DFT results

r2SCAN meta-GGA gives FeTiAs2 (space group #164) a gain of a spin spiral over the lowest collinear order of 0.0 meV per magnetic atom, a twist of the spin spiral of 0 ° per nm, an angle from collinear of the spiral's nearest spins that turn of 0.00 ° and a share of a twist's cost that competing couplings take away of 5 %.